Computed values

Task: estimate the rev-vdW-DF2 result for Ni(acac)2 adsorbed on Al-terminated NiAl(100) (acac: acetylacetonate) (remark: this method missed its lab check on binding energies).
Answer: G<sub>ads</sub> (harmonic), 10 Pa, 200 °C -5.09 eV, G<sub>ads</sub> (harmonic), 10 Pa, 300 °C -4.73 eV and G<sub>ads</sub> (harmonic), 10 Pa, 400 °C -4.38 eV